Computed values

When B3Be2C2N7 [P1, No. 1] is calculated with the Bethe-Salpeter equation (on r2SCAN's bands), the E_b^BSE (lowest singlet exciton) is 0.287 eV and the splitting between the lowest singlet and the first non-dark singlet is 95 meV. When willemite-II trisilicon tetranitride is calculated with DFT-r2SCAN, the net magnetic moment μ is 0.00 μB/atom. We ran r2SCAN+rVV10 on yttrium beryllium germanide (YBeGe2) [Cmcm, No. 63] and found that its net magnetic moment μ is 0.00 μB/atom. When monoclinic aluminum orthoniobate is calculated with DFT-HSE06, the calculated direct gap E_g^dir is 5.37 eV and the calculated fundamental gap including spin–orbit effects is 5.12 eV. We ran DFT-HSE06 on aluminium thiophosphate [P-42c, No. 112] and found that its calculated energy band gap is 3.73 eV. When the (211) surface of Pt2OS [P-4m2] is calculated with DFT-r2SCAN (remark: may be polar), the surface energy γ is 1.50 J m-2. When aluminum tungsten nitride (Al2WN3) [P3m1, No. 156] is calculated with DFT-r2SCAN, the cell volume per atom is 10.5 Å^3/atom. When Au4BeCd2Cs4MgTe8 [C222, No. 21] is calculated with r2SCANh, the calculated energy band gap is 2.86 eV.